DFT results

Sm(NO3)3·6H2O (P-1) | r2SCAN+rVV10 | effective mass of electrons: 22.00 m_0
NaAc4AuO8 (Cmmm, No. 65) | DFT-r2SCAN | Na-site V_zz: 3.58 ×10²¹ V/m² | EFG asymmetry parameter η at the Na site: 0.01 | abs(C_Q) for Na: 9.01 MHz | frequency of the uppermost Na NQR line: 4.50 MHz
LiNd2FeO6 (R-3, No. 148) | r2SCAN+U | electron eff. mass (ab plane): 4.0 m_0 | electron mass parallel to the c-axis: 2.0 m_0
Sb4O2S3 (P-1, No. 2) | r2SCAN+rVV10 | E_hull: 100 meV per atom | cohesive energy: 3.52 eV atom⁻¹ | ρ_calc: 4.75 g/cc | spin-orbit-corrected formation energy per atom: -0.608 eV atom⁻¹